Computed values

Formula, Space group, System, Method, Remark, Result
ε-Au3In, -, "(001) surface, film thickness 15.4 Å", DFT (r2SCAN), -, surface energy 0.65 J/m2
LaMg2Zn4, #139, -, DFT (PBEsol), doubtful, density of states within about 0.2 eV of the Fermi level 0.427 states/eV per atom
Li8NbO6, #148, "substitutional S impurity at the O site, x_S = 16.7%", LAK, "doubtful: a missing or small moment may come from starting with too little spin, or none", density of states within about 0.4 eV of the Fermi level 0.234 states/eV per atom
AlCa4Cu3, #25, "substitutional Ag impurity at the Cu site (site 1 of 3), substitution level 1/12", hybrid DFT (HSE06), -, substitution energy -0.33 eV
ordered Cs0.75Rb0.25GdSe2, #166, -, HISS, -, calculated band gap 2.74 eV
CuNb2Zn3, #194, "(10-10) surface, film thickness 8.7 Å", MACE-MPA-0 (machine-learned potential), -, surface energy 1.65 J/m2
F4MgMn, #15, "(110) surface, film thickness 9.2 Å", DFT (r2SCAN), -, surface energy 0.64 J/m2
Mg3IrZn8, P3m1, "neutral Zn vacancy (site 3 of 4), 36-atom cell, from the pure elements", DFT (r2SCAN), -, formation energy 0.37 eV
Y3PtPd2In3, P-62m, -, DFT (PBEsol), -, formation energy -0.89 eV/atom
CoNaNi2O6, #12, "(010) surface, film thickness 12.5 Å", hybrid DFT (HSE06), -, surface energy 1.37 J/m2
ordered Rb0.5K0.5AgTe, #164, "substitutional Co impurity at the Ag site, substitution level 1/8", DFT (PBEsol), -, net spin moment of the cell 2 μB; largest spin moment on one atom 1.705 μB
ordered NaCl0.8Br0.2, #12, -, DFT (r2SCAN), -, calculated smallest direct gap 5.369 eV
Al4Pt11Sn, #6, widely separated impurity pair, DFT (LDA), -, density of states within about 0.4 eV of the Fermi level 0.246 states/eV per atom
Al3Pd2RhZr3, #189, "(10-10) surface, film thickness 6.2 Å", DFT (PBEsol), doubtful, density of states within about 0.2 eV of the Fermi level 1.140 states/eV per atom
PtPd2Al, I4/mcm, "(101) surface, 4.4 Å film", EAM (force field), doubtful, surface energy 1.57 J/m2
Cu2Te, #63, "neutral Cu-site vacancy (10-fold site), supercell of 36 atoms, under tellurium-rich conditions", HSE06+D3(BJ), doubtful: it includes the strain energy of another functional's geometry, formation energy 0.73 eV
cubic perovskite BaMoO3, Pm-3m, "Na substituting for Ba, 7.14% Na", DFT (PBEsol), -, density of states within about 0.4 eV of the Fermi level 0.378 states/eV per atom
Be2SnSiSb3As, P1, -, DFT (PBEsol), -, transverse speed of sound in a polycrystal 2.697 km/s; elastic Debye temperature 306.9 K
ordered GeSe0.5Te0.5, #26, "atomically thin sheet, 2-layer slab", hybrid DFT (HSE06), "doubtful: the cells may differ in a second way, such as a distortion that only some of them made, so their differences needn't come from the stated change", calculated band gap 0.91 eV
InAl3PAs3, R3m, "(11-20) surface, 6.1 Å film", hybrid DFT (HSE06), -, electron affinity 4.74 eV
GaRh4Sc2Zn, #123, "neutral Rh-on-Ga antisite defect, 32-site supercell, all Δμ = 0 relative to the elemental phases", hybrid DFT (HSE06), doubtful: it includes the strain energy of another functional's geometry, formation energy 3.48 eV
Cd2La3LiPd3, #38, -, PET-OMAD-S (machine-learned potential), -, bulk modulus 66 GPa
NiO4Te, #14, "substitutional S impurity at the O site (next to 2 Ni and 1 Te), substitution level 1/24", r2SCAN+rVV10, -, net spin moment of the cell 0.000 μB; largest spin moment on one atom 1.681 μB
O4SeSr, #14, -, HSE12s, -, calculated band gap 6.53 eV